{"compound": "SnGa6Ag", "space_group": "P4/mmm", "method": "AM05", "DOS within ~0.4 eV of EF [states/eV per atom]": 0.398}
{"compound": "ordered Ga0.5Al0.5P0.75As0.25", "space_group": "Pm", "system": "neutral Ga self-interstitial (Ga_i), supercell size: 32 atoms, reference: pure elements", "method": "SevenNet-l3i5+D3(BJ) (machine-learned potential)", "defect formation energy [eV]": 2.3}
{"compound": "ZrSc6S8", "space_group": "Fm-3m", "system": "neutral S self-interstitial (S_i), supercell of 30 atoms", "method": "r²SCAN", "DOS within ~0.4 eV of EF [states/eV per atom]": 0.433}
{"compound": "ordered Cs1.5Rb0.5Li2SiO4", "space_group": "P1", "method": "SevenNet-0+D3(BJ) (machine-learned potential)", "speed of sound (shear waves, polycrystal) [km s⁻¹]": 2.323, "Debye characteristic temperature from elastic data [K]": 309.6}
{"compound": "YCuO3", "space_group": "Pbcm", "system": "(010) surface, 12.1 Å film", "method": "r²SCAN", "E_vac − E_CBM [eV]": 4.8}
{"compound": "Ag3Pd2Mg3", "space_group": "P-62m", "method": "r2SCAN+SOC", "DOS within ~0.2 eV of EF [states/eV per atom]": 0.326}
{"compound": "silicon(IV) oxide", "space_group": "P1", "system": "Sb-for-Si substitution (SbSi) (site 1 of 4), 1 out of 16", "method": "MS1", "cell spin magnetic moment [Bohr magnetons]": 1, "highest spin moment of any atom [Bohr magnetons]": 0.230}
{"compound": "Ba2Ag4Sn3Ge", "space_group": "P-4m2", "system": "neutral Ge interstitial, 30-atom cell", "method": "rev-vdW-DF2", "DOS within ~0.4 eV of EF [states/eV per atom]": 0.428}